{"compound": "Si2H6* on Si-terminated PtSi(011) (b < a < c) at a preadsorbed F coverage of 5.1 nm⁻²", "system": "1.58 nm² surface supercell", "method": "optB88-vdW//rev-vdW-DF2", "remark": "the same calculation in rev-vdW-DF2 missed its lab check on clean surfaces; it may split as it lands", "energy of adsorption (negative = exothermic) [eV]": -0.50, "ΔE_ads relative to the clean surface (positive = weaker adsorption) [eV]": -0.06}
{"compound": "AlEt3 adsorbed on fluorinated bixbyite Y2O3(111), with 3.1 bridging F per nm²", "system": "coverage 0.52 × 10¹⁴ cm⁻², molecular state", "method": "RPBE-D3//r2SCAN+rVV10", "remark": "not checked against measurements; counts from the monomer, though the vapour can be largely dimers", "adsorption energy, defined as E(adsorbate/surface) − E(surface) − E(free adsorbate) [eV]": -2.16}
{"compound": "SiH(CH3)3 adsorbed on the Pt (111) facet", "method": "rev-vdW-DF2", "remark": "this method missed its lab check", "energy of adsorption (negative = exothermic) [eV]": -0.52, "reaction energy to form it from the gases CH4, SiH4 and H2 [eV]": 0.17}
{"compound": "C2H4 adsorbed on GaN(0001), with OH on three in four of the top Ga atoms and H2O on the rest", "system": "coverage 0.95 per nm², intact", "method": "HSE06-D3//r2SCAN+rVV10", "remark": "not checked against measurements; the slab has an unscreened polarization field; the surface is metastable, as it has a lower form", "adsorption energy, defined as E(adsorbate/surface) − E(surface) − E(free adsorbate) [eV]": -0.30}
{"compound": "CH(SiI3)CHCHCHCH ring adsorbed on Co/Si-terminated CoSi2(110)", "method": "rev-vdW-DF2", "remark": "this method missed its lab check", "energy of adsorption (negative = exothermic) [eV]": -1.76, "energy of formation from HI(g), SiH4(g), CH4(g) and H2(g) [eV]": 2.05}
{"compound": "SiH2I2 adsorbed on bare bixbyite In2O3(111)", "system": "coverage 0.56 per nm², intact", "method": "rev-vdW-DF2//r2SCAN+rVV10", "remark": "not checked against measurements; at best metastable, as a reacted form is lower in r2SCAN+rVV10", "adsorption energy, defined as E(adsorbate/surface) − E(surface) − E(free adsorbate) [eV]": -0.78}
{"compound": "iPrOH adsorbed on chlorinated rutile TiO2(110), with 2.6 terminal Cl and 2.6 bridging Cl per nm²", "system": "coverage 0.87 × 10¹⁴ cm⁻², molecular state", "method": "RPBE-D3//r2SCAN+rVV10", "remark": "not checked against measurements; depends on the slab's thickness", "adsorption energy, defined as E(adsorbate/surface) − E(surface) − E(free adsorbate) [eV]": -1.28}
{"compound": "atomic Cl on Ni2Si(100) (δ phase, axes b < a < c, Ni-terminated) precovered with 13.4 Si per square nanometre", "system": "1.05 nm² surface supercell", "method": "optB88-vdW//rev-vdW-DF2", "remark": "the same calculation in rev-vdW-DF2 missed its lab check on clean surfaces; the surface itself rearranges", "energy of adsorption (negative = exothermic) [eV]": -3.82, "ΔE_ads relative to the clean surface (positive = weaker adsorption) [eV]": -0.31}
{"compound": "O2 on Ru(0001) with 2.9 preadsorbed CH2CHCH2 per nm²", "system": "1.02 nm² surface supercell", "method": "rev-vdW-DF2", "remark": "this method missed its lab check on clean surfaces; an adsorbed state may be short-lived", "energy of adsorption (negative = exothermic) [eV]": -2.38}
{"compound": "C2H4 on Si(111) terminated by one Cl atom per surface Si atom", "system": "coverage 0.87 × 10¹⁴ cm⁻², molecular state", "method": "r2SCAN+rVV10", "remark": "not checked against measurements", "adsorption energy, defined as E(adsorbate/surface) − E(surface) − E(free adsorbate) [eV]": -0.16}
{"compound": "Si3H8 adsorbed on Ni/Si-terminated NiSi(111) precovered with 1.9 acac per nm²", "system": "1.54 nm² cell, acac: acetylacetonate", "method": "optB88-vdW//rev-vdW-DF2", "remark": "the same calculation in rev-vdW-DF2 missed its lab check on clean surfaces; an adsorbed state may be short-lived", "energy of adsorption (negative = exothermic) [eV]": -0.69}
{"compound": "AlI* on Al/Rh-terminated RhAl(110) precovered with 8.9 O*/nm²", "system": "1.01 nm² surface supercell", "method": "RPBE//rev-vdW-DF2", "remark": "the same calculation in rev-vdW-DF2 missed its lab check on clean surfaces; the surface itself rearranges; may include a further rebuilding of the surface", "energy of adsorption (negative = exothermic) [eV]": -3.52, "ΔE_ads relative to the clean surface (positive = weaker adsorption) [eV]": -0.83}